First-principles data

| compound | symmetry | system | functional | result |
|---|---|---|---|---|
| Rh$_{5}$CuAl$_{6}$ | Immm, orthorhombic | - | rev-vdW-DF2 | DOS near E$_{F}$ (about ±0.4 eV) 0.345 states/eV per atom |
| Ti$_{5}$Te$_{4}$ | I4/m, tetragonal | manganese dopant on a titanium site (12-fold site), 20% Mn doping | WC | DOS near E$_{F}$ (about ±0.4 eV) 0.757 states/eV per atom; spin polarisation in the vicinity of the Fermi level 8.46 %; total magnetic moment per cell 1.497 μB; largest single-site spin moment (m$_{max}$) 2.036 μB |